Computed values

Q: What does PET-MAD, on a structure that it relaxed and DFT didn't give for a (0001)-oriented Hf₄MoC₃N₂ surface (#166)?
A: The carbon adatom adsorption energy E_ad predicted by an ML potential on its own relaxed structure is 1.90 eV.

Q: What does r²SCAN give for L12 Pd₃Sn (#221)?
A: The calculated density is 11.35 g/cm3, the ΔE vs. competing phases is -41 meV per atom, the E_coh per atom is 4.39 eV per atom and the total density of states (TDOS) at E_F is 0.21 per eV per atom.

Task: estimate the r²SCAN result for CsNaPd4Ge4 (Pmc21).
Answer: atomic volume 23 Å3/atom

Q: What does GGA-PBE give for the (111) surface of AuCu3-type ThSn3 (Pm-3m)?
A: The E_surf is 0.6 J/m2.